First-principles data

According to DFT (r2SCAN), the In_Ge defect in PbGeP2O8 [C2/c, no. 15] (site fraction 1/4) has a total magnetic moment per cell of 1 μB and a maximum spin magnetic moment on a single atom of 0.099 μB.
According to DFT (r2SCAN), Re substituting for Mg (4-fold site) in Mg2SiO4 [Cmc21] (1 in 12) has a total magnetic moment per cell of 3 μB.
At the r2SCAN+rVV10 level, the Ge_O defect (site 2 of 2) in SrNi4O8 [R-3m, no. 166] (site fraction 1/16) (remark: doubtful: the moment doesn't fit the electron count, so bands are partly filled on this k-mesh) shows a total magnetic moment per cell of 5.317 μB and a maximum spin magnetic moment on a single atom of 1.306 μB.
At the r2SCAN+D4 level, the neutral V_Sb defect (next to 1 Al and 3 In) in In3AlAs2Sb2 [P1, no. 1] (cell size N_atoms = 32) shows a total magnetic moment per cell of 1 μB and a maximum spin magnetic moment on a single atom of 0.175 μB.